Simulation summary

At the r²SCAN on PBEsol geometries level, randomly located aluminum vacancy defects (V_Al) in AlRe2 in I4/mmm (concentration 19% on the aluminum sublattice, 6.2 per 100 sites overall) (remark: a cell changed shape, which a film might not allow) shows an approximate Al share of the projected DOS at the Fermi level of 1 % and an approximate Re share of the projected DOS at the Fermi level of 99 %.

At the r²SCAN on PBEsol geometries level, Ni3Si in the amorphous state (melt-and-quench method) (remark: one sample is partly crystalline; a learned potential made the glass) shows an approximate Ni contribution to the projected density of states at the Fermi level of 97 % and an approximate Si contribution to the projected density of states at the Fermi level of 3 %.